{"compound": "TiSbTe", "space_group": "C2/m, No. 12", "system": "neutral Ti-on-Te antisite defect, 30-atom cell, from the pure elements", "method": "TM", "remark": "doubtful: it includes the strain energy of another functional's geometry", "E_f [eV]": 2.88}
{"compound": "La2Ir4GaSi3", "space_group": "P-4m2, No. 115", "system": "neutral vacant Ir site (site 2 of 3), 30-atom cell", "method": "DFT-PBEsol", "average DOS within approximately ±0.4 eV of the Fermi level [states/eV per atom]": 0.575}
{"compound": "Lu8O8H3F5", "space_group": "R3m, No. 160", "method": "SevenNet-l3i5 (machine-learned potential)", "transverse sound velocity vt of the polycrystalline aggregate [km s⁻¹]": 2.521, "Debye temperature ΘD from the average sound velocity [K]": 363.7}
{"compound": "V2Sn2S3Se5", "space_group": "Cm", "method": "DFT (LDA)", "average DOS within approximately ±0.4 eV of the Fermi level [states/eV per atom]": 0.567, "maximum local spin moment [μ_B]": 0.002}
{"compound": "MgAg2SiTe4", "space_group": "I-42m, No. 121", "method": "DFT-PBEsol", "B0 [GPa]": 47}
{"compound": "CuCd2GaTeS3", "space_group": "Cm, No. 8", "method": "PET-OMat-S (machine-learned potential)", "V/N [Å^3/atom]": 24.6}
{"compound": "Na2HOBr", "space_group": "P21/m, No. 11", "method": "DFT-r2SCAN", "electron effective mass [mₑ]": 0.38}
{"compound": "Cd2Zn3Se5", "space_group": "I-4m2", "system": "(100) surface, 6.1 Å film", "method": "DFT-HSE06", "valence band maximum below the vacuum level [eV]": 6.12}
{"compound": "Zn3GeSb4", "space_group": "I-42m, No. 121", "system": "neutral vacant Zn site (site 1 of 2), 32-atom cell", "method": "DFT-r2SCAN", "average DOS within approximately ±0.4 eV of the Fermi level [states/eV per atom]": 0.451}
{"compound": "Hf3N4", "space_group": "Pnma, No. 62", "method": "DFT-r2SCAN", "heat of formation [eV/atom]": -1.87}
{"compound": "InGa5P3As3", "space_group": "Pmm2, No. 25", "system": "neutral interstitial O atom, 24-atom cell, from the pure elements", "method": "DFT-r2SCAN", "E_f [eV]": -1.36}
{"compound": "TaNb3N4", "space_group": "Amm2", "system": "neutral Ta-on-Nb antisite (site 2 of 3), 24-atom cell", "method": "HSEsol", "theoretical energy gap between occupied and unoccupied states [eV]": 0.000}